Calculated properties

[r2SCAN] Al15ZrTb4 (R-3m): intrinsic resistivity at 300 K = 22 μΩ-cm
[r2SCAN] Rh3Mg2Dy (I4/mmm): intrinsic resistivity at 300 K = 9 μΩ-cm
[PBEsol] VOs3B8 (P63/mmc): intrinsic resistivity at 300 K = 11 μΩ-cm
[r2SCAN] CuTbGeH2 (P6_3/mmc): intrinsic resistivity at 300 K = 16 μΩ-cm
[PBEsol] Os2RuHf3 (P-3m1): intrinsic resistivity at 300 K = 4 μΩ-cm
[r2SCAN] Sc2B2N (R-3m): intrinsic resistivity at 300 K = 17 μΩ-cm
[r2SCAN] HfLuN2 (R-3m): intrinsic resistivity at 300 K = 12 μΩ-cm
[PBEsol] WC-type vanadium(III) nitride (P-6m2): intrinsic resistivity at 300 K = 19 μΩ-cm [experiment: VN (cubic (A1), Fm-3m): resistivity = 86 μΩ cm]